{"compound": "CaMg2AsN", "space_group": "P4/mmm", "method": "r²SCAN", "Mg quadrupolar coupling constant CQ (absolute value) [MHz]": 24.1, "highest Mg NQR frequency [MHz]": 7.23, "zz component of the As electric-field-gradient tensor in its principal axis system [×10²¹ V/m²]": 13.9, "arsenic electric field gradient (EFG) asymmetry parameter": 0.00, "As quadrupolar coupling constant CQ (absolute value) [MHz]": 104, "highest As NQR frequency [MHz]": 52.2}
{"compound": "Y5RuPd2", "space_group": "Pbam, No. 55", "method": "r²SCAN", "Pd quadrupolar coupling constant CQ (absolute value) [MHz]": 45.6, "highest Pd NQR frequency [MHz]": 13.4}
{"compound": "NaLi2CuS2", "space_group": "Ibam, No. 72", "method": "r²SCAN", "Li quadrupolar coupling constant CQ (absolute value) [MHz]": 0.108, "highest Li NQR frequency [MHz]": 0.054, "zz component of the Cu electric-field-gradient tensor in its principal axis system [×10²¹ V/m²]": -9.89, "copper electric field gradient (EFG) asymmetry parameter": 0.18, "Cu quadrupolar coupling constant CQ (absolute value) [MHz]": 52.6, "highest Cu NQR frequency [MHz]": 26.4}
{"compound": "NiInSe2", "space_group": "Cc, No. 9", "method": "r²SCAN", "In quadrupolar coupling constant CQ (absolute value) [MHz]": 27.9, "highest In NQR frequency [MHz]": 4.31}
{"compound": "K7BiO2", "space_group": "Cmmm", "method": "r²SCAN+rVV10", "O quadrupolar coupling constant CQ (absolute value) [MHz]": 1.01, "highest O NQR frequency [MHz]": 0.298}
{"compound": "Mn3SbO8", "space_group": "P63mc", "method": "r²SCAN+U", "Sb quadrupolar coupling constant CQ (absolute value) [MHz]": 65.1, "highest Sb NQR frequency [MHz]": 19.5}
{"compound": "Sc3AlO", "space_group": "Cmmm", "method": "r²SCAN", "O quadrupolar coupling constant CQ (absolute value) [MHz]": 1.26, "highest O NQR frequency [MHz]": 0.377}
{"compound": "KBa2TcO6", "space_group": "P2_1/c, No. 14", "method": "r²SCAN", "Ba quadrupolar coupling constant CQ (absolute value) [MHz]": 37.8, "highest Ba NQR frequency [MHz]": 18.9, "zz component of the Tc electric-field-gradient tensor in its principal axis system [×10²¹ V/m²]": -0.83, "technetium electric field gradient (EFG) asymmetry parameter": 0.23, "Tc quadrupolar coupling constant CQ (absolute value) [MHz]": 2.59, "highest Tc NQR frequency [MHz]": 0.430}
{"compound": "CsNa2Cd2Cl7", "space_group": "I4/mmm, No. 139", "method": "r²SCAN+rVV10", "Na quadrupolar coupling constant CQ (absolute value) [MHz]": 0.464, "highest Na NQR frequency [MHz]": 0.232, "zz component of the Cd electric-field-gradient tensor in its principal axis system [×10²¹ V/m²]": -4.22, "cadmium electric field gradient (EFG) asymmetry parameter": 0.00}
{"compound": "LaPdAuSn2", "space_group": "P21/m", "method": "r²SCAN", "Pd quadrupolar coupling constant CQ (absolute value) [MHz]": 10.5, "highest Pd NQR frequency [MHz]": 3.10}
{"compound": "C16H18Cl2N2OZn", "space_group": "P-1", "method": "r²SCAN+rVV10", "O quadrupolar coupling constant CQ (absolute value) [MHz]": 10.3, "highest O NQR frequency [MHz]": 2.93}
{"compound": "Sc3IrIn2Al3", "space_group": "P-62m", "method": "r²SCAN", "In quadrupolar coupling constant CQ (absolute value) [MHz]": 153, "highest In NQR frequency [MHz]": 25.5, "zz component of the Al electric-field-gradient tensor in its principal axis system [×10²¹ V/m²]": -2.21, "aluminum electric field gradient (EFG) asymmetry parameter": 0.21, "Al quadrupolar coupling constant CQ (absolute value) [MHz]": 7.82, "highest Al NQR frequency [MHz]": 2.33}
{"compound": "Sc2HfRh5B2", "space_group": "P4/mbm", "method": "r²SCAN", "Hf quadrupolar coupling constant CQ (absolute value) [MHz]": 88.0, "highest Hf NQR frequency [MHz]": 18.9, "zz component of the B electric-field-gradient tensor in its principal axis system [×10²¹ V/m²]": -0.32, "boron electric field gradient (EFG) asymmetry parameter": 0.33, "B quadrupolar coupling constant CQ (absolute value) [MHz]": 0.317, "highest B NQR frequency [MHz]": 0.161}
{"compound": "ScZrAu6", "space_group": "Pmm2, No. 25", "method": "r²SCAN", "Zr quadrupolar coupling constant CQ (absolute value) [MHz]": 2.63, "highest Zr NQR frequency [MHz]": 0.725}
{"compound": "BaMn2AsN2", "space_group": "P-1, No. 2", "method": "r²SCAN", "As quadrupolar coupling constant CQ (absolute value) [MHz]": 49.7, "highest As NQR frequency [MHz]": 26.7}
{"compound": "LaMg9Zn2", "space_group": "I4_1/amd, No. 141", "method": "r²SCAN", "Zn quadrupolar coupling constant CQ (absolute value) [MHz]": 5.77, "highest Zn NQR frequency [MHz]": 1.53}